Simulation summary

Formula & Symmetry & Case & Functional & Remark & Calculated smallest direct gap [eV] \\
\hline
Hf2Ni2AlSb & No. 122 & - & LDA+U & doubtful: the gap is so narrow that the bands may be crossed or inverted & 0.133 \\
CdSbSe2I & No. 12 & (1 0 0) surface, 13.5 Å slab & HISS+SOC & - & 1.455 \\